{"compound": "trigonal AsBeHSr", "space_group": "P3m1", "method": "GGA-PBEsol", "lowest optical phonon at the zone centre (negative if imaginary) [cm⁻¹]": 148.3}
{"compound": "monoclinic CoScSi2Ti", "space_group": "C2/m", "system": "(0 1 0)-oriented surface, 3.9 Å thick layer", "method": "HSE03", "density of states within about 0.2 eV of the Fermi level [states/eV per atom]": 0.624}
{"compound": "orthorhombic Al4Ca2GePd2Si", "space_group": "Amm2", "method": "GGA-PBEsol", "longitudinal speed of sound in a polycrystal [km/s]": 5.852, "transverse speed of sound in a polycrystal [km/s]": 3.288, "elastic Debye temperature [K]": 412.3}
{"compound": "tetragonal FeHfMgSc", "space_group": "P4mm", "system": "(1 1 0)-oriented surface, 4.3 Å thick layer", "method": "HSE", "density of states within about 0.2 eV of the Fermi level [states/eV per atom]": 0.693}
{"compound": "cubic AlBiO6Pb2", "space_group": "Fm-3m", "method": "SG4", "volume [Å³/atom]": 12.7}
{"compound": "orthorhombic GaOZr3", "space_group": "Cmcm", "method": "SevenNet-0 (machine-learned potential)", "formation energy [eV/atom]": -1.26}
{"compound": "Ta2AgAl3", "space_group": "P63/mmc", "method": "EAM (force field)", "remark": "doubtful: it relaxed to a cell whose proportions differ from the given one's by over 8%", "lowest optical phonon at the zone centre (negative if imaginary) [cm⁻¹]": -63.33}
{"compound": "monoclinic F4LiMn", "space_group": "P2_1/c", "system": "(0 1 0)-oriented surface, 7.0 Å thick layer", "method": "LDA+U", "electron affinity [eV]": 6.07}
{"compound": "triclinic CrI3Rb", "space_group": "P-1", "system": "neutral Rb vacancy, 30-atom simulation cell", "method": "r²SCAN", "net spin moment of the cell [μB]": 23, "largest spin moment on one atom [μB]": 3.732}
{"compound": "TiFeAs", "space_group": "P-62m", "method": "PET-OMat-S (machine-learned potential)", "volume [Å³/atom]": 13.6}
{"compound": "orthorhombic Ca2NSrZn", "space_group": "Pmmm", "system": "K atom occupying a Sr lattice site, 1-in-6 replacement", "method": "HSE", "substitution energy [eV]": 1.47}
{"compound": "monoclinic CoPSe (cobalt phosphoselenide)", "space_group": "P2_1/c", "system": "(1 0 0)-oriented surface, 11.1 Å thick layer", "method": "BEEF-vdW", "computed band gap [eV]": 0.28}
{"compound": "orthorhombic AlInN4Sc2", "space_group": "Pmm2", "system": "C atom occupying a N lattice site (site 1 of 8), with 6.25% carbon", "method": "r²SCAN", "remark": "doubtful: the cells may differ in a second way, such as a distortion that only some of them made, so their differences needn't come from the stated change", "lattice constant a [Å]": 3.148, "lattice constant b [Å]": 4.520, "lattice constant c [Å]": 12.57, "mean distance from the doped site to its 6 nearest neighbours [Å]": 2.211, "change in volume per atom [%]": 1.133}
{"compound": "rhombohedral Al2As7GaIn4", "space_group": "R3m", "system": "neutral interstitial In, 42-atom supercell, elemental reference states", "method": "BEEF-vdW", "remark": "doubtful: it includes the strain energy of another functional's geometry", "formation energy [eV]": 2.76}
{"compound": "triclinic CGeSi", "space_group": "P1", "system": "Pb atom occupying a Ge lattice site (site 3 of 4), 1-in-8 replacement", "method": "GGA-PBEsol", "substitution energy [eV]": 1.47}
{"compound": "L12 Fe3Pt", "measured": "ordered moment = 2.7 μB (Cu3Au type, for Fe, 4.2 K, atomically ordered)", "method": "HSE", "remark": "doubtful: the cells may be in different spin or electronic states, so their differences needn't come from the stated change", "density of states within about 0.4 eV of the Fermi level [states/eV per atom]": 0.632, "spin polarisation near the Fermi level [%]": -72.72, "largest spin moment on one atom [μB]": 3.314}
{"compound": "Sr4AgAu3Bi4", "space_group": "P-43m", "method": "r²SCAN", "density [g/cm³]": 8.588, "mean distance to the nearest neighbour [Å]": 3.082, "lattice constant a [Å]": 7.143, "mean distance from Au to its 8 nearest neighbours [Å]": 3.089, "mean distance from Ag to its 8 nearest neighbours [Å]": 3.104}
{"compound": "monoclinic GeAs2 (germanium diarsenide)", "space_group": "C2/m", "measured": "GeAs2 (orthorhombic GeAs2 type, Pbam): band gap = 1.06 eV", "method": "GGA-PBEsol", "computed band gap [eV]": 0.00}
{"compound": "rhombohedral CsRb3S8Sc4", "space_group": "R3m", "method": "MACE-MPA-0 (machine-learned potential)", "bulk modulus [GPa]": 45}
{"compound": "monoclinic AlInTe3", "space_group": "P2_1/c", "system": "(1 0 0)-oriented surface, 12.4 Å thick layer", "method": "HSE", "computed smallest direct gap [eV]": 1.687}
{"compound": "LaY2In", "space_group": "I-4m2", "method": "MACE-MPA-0 (machine-learned potential)", "bulk modulus [GPa]": 42}
{"compound": "rhombohedral Pd3Se4", "space_group": "R-3m", "method": "r²SCAN", "density of states within about 0.4 eV of the Fermi level [states/eV per atom]": 0.378}
{"compound": "orthorhombic Ca2Ga3Ir4Ta", "space_group": "C222", "system": "Si atom occupying a Ga lattice site (4-fold site), 1-in-9 replacement", "method": "BLYP", "density of states within about 0.4 eV of the Fermi level [states/eV per atom]": 0.500}
{"compound": "chalcopyrite silver aluminum selenide", "system": "Ga atom occupying an Ag lattice site, 1-in-8 replacement", "method": "r²SCAN", "substitution energy [eV]": 1.00}